Computed values

Within HSE06 hybrid DFT, a nearest-neighbor Si_Hf–Zr_Hf pair in HfO2 (space group Pca2_1, #29) (charge -1, spin 1/2, about C1 symmetry, nucleus: O with 1 Si at 1.69 Å, 1 Hf at 2.08 Å and 1 Zr at 2.26 Å, 1.69 Å from the atom with the most spin) (remark: the electron may be partly the host's own) is found to have a smallest-magnitude principal value of the ¹⁷O hyperfine tensor of -28.9 MHz, a principal component of A(¹⁷O) with the second-largest magnitude of -29.2 MHz, an oxygen-17 hyperfine interaction tensor eigenvalue farthest from zero of -47.8 MHz and a core spin-polarisation contribution to A_iso(¹⁷O) of 4.19 MHz.
A nearest-neighbor N_O–N_O pair in rock-salt MgO (charge +2, spin 1, about D2h symmetry, nucleus: O with 6 Mg at 2.06 to 2.17 Å, 3.41 Å from the atom with the most spin, mean of 8 alike) was studied in HSE06 hybrid DFT, where its smallest-magnitude principal value of the ¹⁷O hyperfine tensor equals 0.05 MHz, its principal component of A(¹⁷O) with the second-largest magnitude equals 0.06 MHz, its oxygen-17 hyperfine interaction tensor eigenvalue farthest from zero equals -1.19 MHz and its core spin-polarisation contribution to A_iso(¹⁷O) equals 0.20 MHz.
The point defect Rh_Al in corundum (Al2O3) (charge +1, spin 1/2, about C1 symmetry, nucleus: O with 3 Al at 1.89 to 2.05 Å and 1 Rh at 1.98 Å, 1.98 Å from the atom with the most spin, mean of 2 alike) was studied in HSE06 hybrid DFT, where its smallest-magnitude principal value of the ¹⁷O hyperfine tensor equals 2.13 MHz, its principal component of A(¹⁷O) with the second-largest magnitude equals 4.15 MHz, its oxygen-17 hyperfine interaction tensor eigenvalue farthest from zero equals -11.7 MHz and its core spin-polarisation contribution to A_iso(¹⁷O) equals 2.36 MHz.